Computed values

rev-vdW-DF2//r2SCAN+rVV10 run on clean (110) facet of W, reaction Hf(NMe2)4 → Hf(NMe2)3* + NMe2* (Hf(NMe2)4 = tetrakis(dimethylamido)hafnium) at a full inhibitor layer of iodoethane (bound by EtI → C2H4* + I* + ½ H2; 2.7 per nm²), 1.48 nm² cell (remark: not checked against measurements; the inhibitors move aside, over an unknown barrier) finished: reaction energy before product desorption, relative to the separated reactants = -0.39 eV
RPBE//rev-vdW-DF2 run on the reaction N2H4* + O* → NH2NH* + OH* on Mo(110) precovered with 10.7 O per nm², 1.12 nm² cell (remark: not checked against measurements; the layer has a lower arrangement that the search missed) finished: reaction energy at infinite separation of the adsorbed species = -0.10 eV
RPBE//rev-vdW-DF2 run on the reaction CH3CH2CH2* → CH3CHCH2* + H* on Al-terminated RuAl(100) (remark: not checked against measurements) finished: reaction energy at infinite separation of the adsorbed species = 0.60 eV
RPBE//rev-vdW-DF2 run on reaction SiClN(CH3)2* → SiN(CH3)2* + Cl* on Si-terminated ZrSi2(021) (axes c < a < b) (remark: not checked against measurements) finished: reaction energy at infinite separation of the adsorbed species = -1.02 eV
optB88-vdW//rev-vdW-DF2 run on Ti(NH₂)Cl(ad) → Ti(HCl)(NH)(ad) on TiN(100) (N/Ti-terminated) (remark: this method puts whole depositions too far uphill) finished: reaction energy at infinite separation of the adsorbed species = 3.07 eV
RPBE//rev-vdW-DF2 run on splitting of Nb(CO)₄* into Nb(CO)₃* and CO* on the NbSi₂(101̄2) surface with silicon as the outermost layer (remark: this method puts whole depositions too far uphill; the surface itself rearranges) finished: reaction energy at infinite separation of the adsorbed species = -0.79 eV
r2SCAN+rVV10 run on amorphous SiO₂ with 4.1×10¹⁴ OH/cm², reaction O-[C5H15N2Si]* + Hf(NMe2)4 → O-Hf(NMe2)3* + [C5H15N2Si]NMe2 (Hf(NMe2)4 = tetrakis(dimethylamido)hafnium) at a full inhibitor layer of tris(dimethylamino)(methyl)silane (bound by SiMe(NMe2)3 + H* → SiC5H15N2* + C2H7N; 1.4 per nm²), 1.45 nm² cell (remark: not checked against measurements; one patch of a glass that a learned potential made; the slab has a lower form) finished: reaction energy before product desorption, relative to the separated reactants = -0.36 eV
r2SCAN+rVV10//rev-vdW-DF2 run on splitting of chemisorbed TiCl₂ into adsorbed TiCl and a chlorine adatom on Si-terminated C54-type TiSi₂(111) (remark: this method puts whole depositions too far uphill) finished: reaction energy at infinite separation of the adsorbed species = 0.17 eV